formula & symmetry & system & method & remark & result \\
\hline
chalcopyrite zinc tin phosphide & - & Co atom occupying a Zn lattice site, 25% Co & mBJ & - & net spin moment of the cell 3 μB; largest spin moment on one atom 2.296 μB \\
Ba2SrHf2O7 & I4/mmm & - & SOGGA11-X & - & calculated widest gap near the Fermi level 7.116 eV; calculated gap between filled and empty levels 7.116 eV \\
CaPS$_{3}$ & - & neutral S-on-P antisite defect in a sheet, 40-atom cell, from the pure elements & PET-OMat-S+D3(BJ) (machine-learned potential) & - & formation energy 2.65 eV \\
AgCuF6 & R-3 & - & PBEsol & - & bulk modulus 25 GPa \\
AuCa$_{2}$Zn$_{3}$ & Cm, No. 8 & - & r2SCAN & - & lattice constant a 10.48 Å; lattice constant b 4.523 Å; lattice constant c 7.320 Å; density 6.250 g/cm³; mean distance to the nearest neighbour 2.773 Å; mean distance from Ca to its 16 nearest neighbours 3.347 Å \\
Sc2TiVO6 & R3 & - & r²SCANh & not the ground state & calculated widest gap near the Fermi level 3.019 eV; calculated gap between filled and empty levels 1.547 eV; largest spin moment on one atom 2.234 μB \\
N$_{2}$NbTi & P2/m, No. 10 & neutral Ti vacancy (site 1 of 2), 24-atom cell & PBEsol & - & density of states within about 0.4 eV of the Fermi level 0.404 states/eV per atom \\
InSn$_{2}$Te$_{3}$ & P$\bar{3}$m1, No. 164 & (11$\bar{2}$0) facet, 4.4 Å film & r²SCAN+SOC & doubtful: it includes the strain energy of another functional's geometry & surface energy 0.18 J/m2 \\
O$_{5}$TiW & Pmm2, No. 25 & Nb atom occupying a W lattice site, 12.5% Nb & HSE06 & - & calculated widest gap near the Fermi level 1.405 eV; calculated gap between filled and empty levels 0.000 eV \\
MoSi$_{10}$Ta$_{2}$W$_{2}$ & Fmm2, No. 42 & neutral Si vacancy (next to 3 Mo, 5 Si, 1 Ta and 1 W), 45-atom cell & PBEsol & - & density of states within about 0.4 eV of the Fermi level 0.280 states/eV per atom \\
Cu$_{2}$Ta & P6/mmm, No. 191 & Hf atom occupying a Ta lattice site, 1 in 12 & r2SCAN & - & density of states within about 0.4 eV of the Fermi level 0.297 states/eV per atom \\
MoRuGe2 & P21 & - & PBEsol & - & formation energy -0.24 eV/atom \\
Sc3Cu2Zn & P4/mmm & Hg substituting for Zn, 1 in 4 & vdW-DF-cx & - & density of states within about 0.4 eV of the Fermi level 0.828 states/eV per atom \\
Co$_{3}$Fe$_{2}$Pd$_{3}$ & P3m1, No. 156 & (11$\bar{2}$0) facet, 4.0 Å film & r2SCAN & - & surface energy 2.05 J/m2 \\
La$_{10}$Sb$_{3}$Sn$_{3}$ & P$\bar{6}$2m, No. 189 & neutral Sn vacancy, 32-atom cell, from the pure elements & MACE-MPA-0 (machine-learned potential) & - & formation energy 2.84 eV \\
K3H2F & Immm & (100) surface, 5.8 Å film & r2SCAN & - & electron affinity 0.43 eV \\
ordered ZnTe$_{0.2}$S$_{0.4}$Se$_{0.4}$ & P1, No. 1 & - & Stillinger-Weber (force field) & - & bulk modulus 79 GPa \\
Al$_{2}$CoY & - & (001) film, about 14 Å thick & HISS & - & density of states within about 0.2 eV of the Fermi level 0.396 states/eV per atom \\
Tl2MnSiSe4 & I-42m & (100) surface, 7.9 Å film & HSE06 & not the ground state & net magnetic moment 0.62 μB/atom \\
Rb2RhCo2S4 & Fmmm & - & evGW0@r²SCAN & - & calculated widest gap near the Fermi level 0.682 eV; calculated gap between filled and empty levels 0.682 eV \\
ordered Ga$_{0.6}$Al$_{0.4}$P & C2, No. 5 & (100) facet, 12.9 Å film & PBEsol & - & electron affinity 3.94 eV \\
La$_{2}$Pd$_{6}$Zn & P$\bar{3}$m1, No. 164 & neutral interstitial B atom, 27-atom cell, from the pure elements & r²SCAN+SOC & doubtful: it includes the strain energy of another functional's geometry & formation energy 1.00 eV \\
MoSnTi & I4/mmm, No. 139 & - & sX-LDA & - & density of states within about 0.4 eV of the Fermi level 0.658 states/eV per atom \\
Au$_{2}$MgSc & Fm$\bar{3}$m, No. 225 & (110) facet, 7.0 Å film & r2SCAN & - & density of states within about 0.2 eV of the Fermi level 0.500 states/eV per atom \\
Se$_{3}$V$_{2}$ & - & neutral Se vacancy (site 1 of 3) in a sheet, 30-atom cell & r²SCAN+SOC & - & calculated gap between filled and empty levels 0.091 eV \\
SrY3In4 & P4/mmm & - & PBEsol & - & density of states within about 0.4 eV of the Fermi level 0.604 states/eV per atom \\
cesium nonachlorodibismuthate & P321, No. 150 & - & PBEsol & - & volume 33.8 Å³/atom \\
InGaTe2 & P-3m1 & sheet, 1 layer & r²SCAN+D3(BJ) & - & cleavage energy 0.24 J/m2 \\
HgSSn & P3m1, No. 156 & (11$\bar{2}$0) facet, 3.9 Å film & PET-OMAD-S (machine-learned potential) & - & surface energy 0.32 J/m2 \\
GaRh$_{6}$Sc$_{5}$ & Immm, No. 71 & - & MACE-MPA-0 (machine-learned potential) & - & bulk modulus 144 GPa \\
GePtTe & P2$_{1}$3, No. 198 & - & HSE06 & - & calculated smallest direct gap 0.872 eV \\
BiIn3Te6 & P21/m & sheet, 1 layer & r2SCAN & doubtful: it includes the strain energy of another functional's geometry & formation energy -0.30 eV/atom \\